Simulation summary

formula  case  method  remark  energy change from the stoichiometric interface (relative to O2 and N2 at 0 K, uncorrected) [eV per O replaced]
a shorted capacitor of polar (Pca21) HfO2 (001) between W(110) electrodes  8 cation planes thick, bcc W strained to fit the film, abrupt single-domain model, polarization counted from cubic fluorite, with 1/2 O removed and 1/2 N added for each outermost cation at its top interface, polarized away from the top interface  r²SCAN+rVV10  not checked against measurements; includes any change in the interface's reconstruction  1.99
a shorted capacitor of polar (Pca21) Hf0.5Zr0.5O2 (001) between Ta-ended TaN(111) electrodes  8 cation planes thick, ordered alloy, rock-salt TaN strained to fit the film, abrupt single-domain model, polarization counted from cubic fluorite, with 1/2 O removed and 1/2 N added for each outermost cation at its top interface, polarized away from the top interface  RPBE on r²SCAN+rVV10 geometries  not checked against measurements; an electrode reconstructed; an electrode reconstructed in the reference capacitor; includes any change in the interface's reconstruction  1.08